r2SCAN predicts that a (100) slab of manganese silver sulfide (MnAg3S4) (I-42m, No. 121) (d_slab = 11.2 Å) has a D(E) averaged from about 0.2 eV below to about 0.2 eV above E_F of 0.300 states/eV per atom, a DOS spin polarization near E_F of 87.32 % and a maximum local spin moment of 2.999 μB.
r2SCAN gives a film with its surfaces parallel to the (110) planes of gold silicide (Au4Si) (thickness ≈ 8 Å) (remark: doubtful) a D(E) averaged from about 0.2 eV below to about 0.2 eV above E_F of 0.205 states/eV per atom.
HSE06 predicts that the (110) surface of AgCuAu2Sn2 (Cmme) (8.0 Å film) has a D(E) averaged from about 0.2 eV below to about 0.2 eV above E_F of 0.325 states/eV per atom.
HSE06 gives the (110) surface of Mg2Au3Bi (P4/mmm) (7.1 Å film) (remark: doubtful) a D(E) averaged from about 0.2 eV below to about 0.2 eV above E_F of 0.322 states/eV per atom.
vdW-DF3-opt1 gives a two-dimensional structure of gallium tin telluride (GaSnTe) (R-3m, No. 166) (layer number N = 1) a D(E) averaged from about 0.2 eV below to about 0.2 eV above E_F of 0.143 states/eV per atom.
PBEsol gives a (100) slab of intermetallic CaSc2Zn9 (C2/m, No. 12) (d_slab = 4.3 Å) a D(E) averaged from about 0.2 eV below to about 0.2 eV above E_F of 0.942 states/eV per atom.
LDA gives Ca4S3 (R-3m) a D(E) averaged from about 0.2 eV below to about 0.2 eV above E_F of 0.210 states/eV per atom.
r2SCAN predicts that a (001) slab of intermetallic Nb6Mo5Al (Immm, No. 71) (d_slab = 13.6 Å) has a D(E) averaged from about 0.2 eV below to about 0.2 eV above E_F of 0.784 states/eV per atom.
r2SCAN+SOC gives a (11-20) slab of scandium indium sulfide (Sc2InS) (R3m, No. 160) (d_slab = 7.0 Å) a D(E) averaged from about 0.2 eV below to about 0.2 eV above E_F of 0.765 states/eV per atom.
r2SCAN gives a (10-10) slab of intermetallic HfCoAl (P-62m, No. 189) (d_slab = 17.7 Å) a D(E) averaged from about 0.2 eV below to about 0.2 eV above E_F of 0.767 states/eV per atom.
HSE06 predicts that molybdenum ruthenium germanide (MoRuGe) (P-6m2, No. 187) has a D(E) averaged from about 0.2 eV below to about 0.2 eV above E_F of 0.282 states/eV per atom and an average band velocity magnitude at E_F of 6.306 10⁵ m/s.
PBEsol predicts that a film with its surfaces parallel to the (0001) planes of V (~11 Å thick, outermost V replaced by Nb) has a D(E) averaged from about 0.2 eV below to about 0.2 eV above E_F of 1.569 states/eV per atom.
PBEsol predicts that a (110) slab of intermetallic Fe2Co2Pd (I4/mmm, No. 139) (d_slab = 7.9 Å) has a D(E) averaged from about 0.2 eV below to about 0.2 eV above E_F of 0.866 states/eV per atom, a DOS spin polarization near E_F of -57.53 % and a maximum local spin moment of 2.807 μB.
optPBE-vdW predicts that a film with its surfaces parallel to the (101) planes of intermetallic MgTi2Ir2 (about 11 Å thick, orientation given in the ordered crystal's axes, with cobalt in place of the outermost iridium) has a D(E) averaged from about 0.2 eV below to about 0.2 eV above E_F of 0.834 states/eV per atom.
r2SCAN gives a (001) slab of zirconium titanium silicide (ZrTiSi) (I4/mmm, No. 139) (d_slab = 14.7 Å) a D(E) averaged from about 0.2 eV below to about 0.2 eV above E_F of 1.031 states/eV per atom.
r2SCAN predicts that the (100) surface of Sc2Zn2Al (P4/mbm) (6.7 Å film) (remark: doubtful) has a D(E) averaged from about 0.2 eV below to about 0.2 eV above E_F of 0.871 states/eV per atom.
PBEsol predicts that a (110) slab of intermetallic CaPtPdIn (F-43m, No. 216) (d_slab = 4.7 Å) (remark: doubtful) has a D(E) averaged from about 0.2 eV below to about 0.2 eV above E_F of 0.333 states/eV per atom.
HSE06 predicts that intermetallic MgIrZn2 (I4/mmm, No. 139) has a D(E) averaged from about 0.2 eV below to about 0.2 eV above E_F of 0.290 states/eV per atom and an average band velocity magnitude at E_F of 8.458 10⁵ m/s.
r2SCAN+SOC gives La4Bi2AsN2 (C2/m, No. 12) (remark: doubtful) a D(E) averaged from about 0.2 eV below to about 0.2 eV above E_F of 0.238 states/eV per atom.
HSE06 predicts that In3Ga2Te3Se2 (I4/mmm) has a D(E) averaged from about 0.2 eV below to about 0.2 eV above E_F of 0.362 states/eV per atom.
rMS-RPBEl gives a (110) slab of intermetallic ScZr4Cu (P4/mmm, No. 123) (d_slab = 8.9 Å) a D(E) averaged from about 0.2 eV below to about 0.2 eV above E_F of 1.368 states/eV per atom.
HISS gives intermetallic Tm2Ni2Al (Immm, No. 71) a D(E) averaged from about 0.2 eV below to about 0.2 eV above E_F of 0.424 states/eV per atom, a DOS spin polarization near E_F of 1.98 % and a maximum local spin moment of 2.008 μB.
HSE12s gives GeSiCSn (Pmm2, No. 25) a D(E) averaged from about 0.2 eV below to about 0.2 eV above E_F of 0.110 states/eV per atom.
PBEsol predicts that the (101) surface of CaRuB (P4/nmm) (10.6 Å film) has a D(E) averaged from about 0.2 eV below to about 0.2 eV above E_F of 0.525 states/eV per atom.